HfNbCS [P-6m2, no. 187] by DFT (r2SCAN) => density of states within about 0.2 eV of the Fermi energy 0.330 states/eV per atom, arithmetic mean of the Voigt and Reuss shear moduli 124.2 GPa, modulus of elasticity (Hill average) 307.1 GPa, C<sub>11</sub> 338.8 GPa, C<sub>12</sub> 103.5 GPa, C<sub>13</sub> 126.8 GPa
Cu<sub>4</sub>Al [P-3m1, no. 164], (0001) facet, slab thickness = 20.3 Å by vdW-DF3-opt1 => density of states within about 0.2 eV of the Fermi energy 0.371 states/eV per atom